First-principles data

[rev-vdW-DF2] the reaction Rh(C2H4)2(Cp)* → Rh(C2H4)2* + (Cp)* on Rh(211) precovered with 1.7 (Cp) per nm², 1.78 nm² cell (remark: this method missed its lab check on clean surfaces' barriers; the saddle has no imaginary mode on a rigid slab; the search may have missed a lower arrangement of the layer; the saddle is mainly another motion than the bond's breaking): E_a,app (from the gas-phase reactant) = -2.44 eV
[RPBE//rev-vdW-DF2] reaction Al(CH3)2Cl* → Al(CH3)Cl* + CH3* on Al-terminated θ-CuAl2(001) precovered with 2.2 Me-amd per nm², 1.83 nm² cell, Me-amd: N,N'-dimethylacetamidinate (remark: the layer has a lower arrangement that the search missed; the barrier may be too high, as the path starts above the reactants' lowest state; counts from the reactant's rearranged layer; the top may be too high, as its layer is in a higher form than the reactant's): E_a,app (from the gas-phase reactant) = 1.31 eV